| crystal | symmetry | system | theory | remark | electron band mass [m_0] |
|---|---|---|---|---|---|
| trigonal MnCr2O8 | P-3, no. 147 | - | r2SCAN+rVV10 | doubtful | 2.78 |
| Zn4TeSe3 | R-3m | - | rVV10 | - | 0.16 |
| K2TlPO4 | Imm2 | - | DFT-PBEsol | doubtful | 1.09 |
| rhombohedral CsRbScAgF6 | R3, no. 146 | - | BEEF-vdW | doubtful | 0.66 |
| monoclinic CaTlBr3 | P2_1/m, no. 11 | 2D sheet, 1 ML | HISS+SOC | doubtful | 1.20 |
| monoclinic SnGeO3 | P2_1/c, no. 14 | - | HSEsol+SOC | - | 0.57 |
| rhombohedral Ti2Ru3Sb2 | R3m, no. 160 | - | N12 | - | 0.71 |
| monoclinic CdAl4SbAs2PSe | Pm, no. 6 | - | DFT (r2SCAN) | doubtful: two programs disagree under PBEsol | 0.36 |
| monoclinic NaGeF2Br | P2_1/m, no. 11 | - | hybrid DFT (HSE06) | - | 0.75 |
| SnSe | P21/m | sheet, 2 layers | r2SCAN+rVV10 | doubtful: the cells may differ in a second way, such as a distortion that only some of them made, so their differences needn't come from the stated change | 0.18 |
| monoclinic ordered ScTa0.5Nb0.5O4 | P2, no. 3 | - | SCAN | - | 1.97 |
| Hf3ZrSn2S4Se8 | Cm | - | rev-vdW-DF2 | doubtful: the gap is so narrow that the bands may be inverted | 0.44 |
| orthorhombic ordered CaPb2Te0.5Se1.5S | Pmm2, no. 25 | - | DFT-PBEsol | - | 0.20 |
| InSbTe3 | Pnma | sheet, 3 layers | HSE06+D3(BJ) | - | 0.34 |
| K4ZnAsP | R3m | - | DFT-PBEsol | - | 0.25 |
| rhombohedral Be3ZnTeS3 | R3m, no. 160 | - | optPBE-vdW | - | 0.35 |
| tetragonal ordered K0.25Rb0.75Cl2F | I4/mmm, no. 139 | - | DFT (LDA) | - | 0.57 |
| Ba2AuO2Br | R-3m | - | DFT (r2SCAN) | - | 0.65 |
| monoclinic GaIn4BP6 | Cm, no. 8 | - | DFT-PBEsol | doubtful: the gap is so narrow that the bands may be inverted | 0.50 |
| orthorhombic ordered In0.75Al0.25P0.25As0.75 | Pmm2, no. 25 | - | DFT-PBEsol | doubtful: the gap is so narrow that the bands may be inverted | 0.03 |
| rhombohedral Ag6TeO6 (silver orthotellurate) | R-3, no. 148 | - | DFT (r2SCAN) | - | 0.56 |
| cubic Ba2PoMnO6 | Fm-3m, no. 225 | - | r2SCAN+rVV10 | not the ground state; doubtful | 0.31 |
| monoclinic Sn4PtS10 | C2/m, no. 12 | - | rev-vdW-DF2 | - | 0.51 |
| tetragonal SrAg2Te2 | I4/mmm, no. 139 | - | DFT (r2SCAN) | - | 0.24 |